Calculated properties

DFT-r2SCAN gives TbRu₂B₂ in I4/mmm, No. 139 an electronic density of states near the Fermi level (within about 0.2 eV) of 1.219 states/eV per atom, a degree of spin polarisation around EF of -65.98 % and a maximum site-projected spin moment of 5.817 μ_B.
DFT-PBEsol predicts that Sb₃AlNAs₃ in Cm, No. 8 has a unit-cell parameter a of 15.29 angstrom, a unit-cell parameter b of 3.867 angstrom, a lattice constant c of 6.479 angstrom, a ρ of 5.473 g/cm³, a ⟨dNN⟩ of 2.350 angstrom and a lattice angle β of the conventional cell of 91.18 degrees.
DFT-r2SCAN gives ScBi2InO6 in R3 a static k value of 34.
DFT-HSE06 predicts that LaHfCu2 in P4/mmm (on the lattice of LaHfRh2) (remark: without LO-TO splitting) has an ω_max(Γ) of 160 cm-1.
DFT-PBEsol predicts that BaMnNiSbAs in C222₁, No. 20 has a bulk modulus B of 58 GPa.
DFT-PBEsol predicts that MgCd₂HgS₄ in Pm, No. 6 has a wavenumber of the lowest-lying optical phonon at the Brillouin zone centre (negative if imaginary) of 29.74 cm-1.
PBEsol+DMFT predicts that HfW₄VN₆ in P3m1, No. 156 (at the lattice parameters of HfTi₄VN₆) has a largest long-lived d-shell local moment in the paramagnetic state of 0.493 μ_B, a largest unscreened (instantaneous) d-shell local moment of 1.797 μ_B and a QP mass enhancement of 1.211.
rVV10 gives MoSSe in Cm (+0.75% biaxial strain in the (100) plane) a ΔE vs. the undeformed cell of 1.511 meV atom⁻¹ and a ⟨σ∥⟩ (tension positive) of 1.610 GPa.
PET-OMat-S (machine-learned potential) gives Hg₂SSe in I-42d, No. 122 a volume of 29 A^3/atom.
TM gives LaZnAl in Imm2, No. 44 ((001)-plane biaxial strain: +1%) a calculated energy band gap of 0.0 eV.
DFT-PBEsol gives La₂PtAl₃ in R-3m, No. 166 (external pressure of 1 GPa) (remark: without LO-TO splitting) an ω_max(Γ) of 326 cm-1.
DFT-r2SCAN gives BaAu₂SiSe₄ in I222, No. 23 an E_form of -0.9 eV/atom.
DFT-r2SCAN predicts that Mg₄Se₇O in R3, No. 146 has a bulk modulus B of 55 GPa.
DFT (LDA) predicts that MAX-phase V₂CGe has a volume of 11 A^3/atom.
DFT (LDA) predicts that Y₂GeBr₂ in R-3m, No. 166 has a volume of 27 A^3/atom.
DFT-r2SCAN gives SrCa₅S₂Se₄ in C2/m, No. 12 an E_form of -2.4 eV/atom.
r2SCANh gives Sc₂InY₃N₆ in P-3m1, No. 164 a calculated energy band gap of 1.5 eV.
B3LYP gives CaMgSe2 in P4/mmm (-1.5% biaxial strain in the (100) plane, other dimensions held) a calculated energy band gap of 2.5 eV.
optB88-vdW gives NbPtAl₂ in P4/mmm, No. 123 a wavenumber of the lowest-lying optical phonon at the Brillouin zone centre (negative if imaginary) of 72.14 cm-1.
DFT-r2SCAN gives LaZrNbO6 in P312 a calculated smallest valence-to-conduction band gap at the same k-point of 4.307 eV.
rVV10 predicts that Sn₂STe in Pmn2₁, No. 31 has a wavenumber of the lowest-lying optical phonon at the Brillouin zone centre (negative if imaginary) of 27.73 cm-1.
SevenNet-0+D3(BJ) (machine-learned potential) gives CuSiO₃ in Pmma, No. 51 ((001)-plane biaxial strain: +0.5%) (remark: not the ground state; without LO-TO splitting) an ω_max(Γ) of 905 cm-1.
DFT-HSE06 predicts that Fr2Rb2Ag4Te3Se in Cm (remark: doubtful: it includes the strain energy of another functional's geometry) has a mixing energy relative to FrRbAg₂Te₂ and FrRbAg₂Se₂ in the P-3m1 structure of 6.118 meV atom⁻¹.
DFT (LDA) predicts that In₂Ga₆Se₇S in P3m1, No. 156 has a mh* (harmonic average over directions) of 0.198 m_0.